{"compound": "trigonal Ga3PAs2", "space_group": "P3m1", "method": "AM05", "calculated VBM–CBM gap [eV]": 0.78}
{"compound": "tetragonal MnSe", "space_group": "I-4m2", "system": "(110) plane strained biaxially by -2.4%", "method": "PBE", "magnetic moment [μ_B/atom]": 0.00}